(110) La2Si surface (space group I4/mmm, no. 139)
functional: r2SCAN meta-GGA
work function Φ: 2.97 eV

Cs4Mg3Cl10 (space group Cmce, no. 64)
functional: r2SCAN+rVV10
heat of formation: -2.35 eV/atom

Ga2GeTe (space group I-42d), (110) surface
functional: r2SCAN meta-GGA
remark: on (110), nearest to Ga and Ge
kinetic barrier to dissociative adsorption of H2 gas with the r2SCAN meta-GGA: 0.808 eV
transition-state (TS) energy for H2 splitting at the r2SCAN level: 0.81 eV

PbZr2O2 (space group I4/mmm, no. 139)
functional: r2SCAN+rVV10
elongation of the equilibrium crystal habit: 1
flatness of the equilibrium crystal shape: 1.11
percentage area of the main crystallographic form in the equilibrium habit: 35 %
Wulff-averaged surface energy: 1.252 J m-2
formation energy of a 5 nm nanoparticle: -2.170 eV/atom
ECS sphericity: 0.94

Zr8CN7 (space group Fm-3m, no. 225), non-spin-polarized
functional: r2SCAN meta-GGA
density: 7.15 g cm⁻³
cohesive energy of the solid: 7.26 eV/atom
density of states at the Fermi level: 0.296 per eV per atom

Sr2Rh3 (space group Cmce)
functional: r2SCAN meta-GGA
calculated E_gap: 0.00 eV

(010) RbSn3Te4 surface (space group Cmmm, no. 65)
functional: r2SCAN+rVV10
work function Φ: 4.28 eV

Y2ZnO4 (space group Fd-3m)
functional: r2SCAN meta-GGA
elastic shear modulus: 65 GPa
elastic modulus: 168 GPa